Task: estimate the HSEsol result for MgMnTe2 (space group P-3m1).
Answer: calculated least direct gap 2.18 eV, density 5.55 g/cm³ and energy above competing phases 20 meV/atom

Task: estimate the HSE06 result for EuY₂O₄ (space group Fd-3m).
Answer: calculated least direct gap 2.27 eV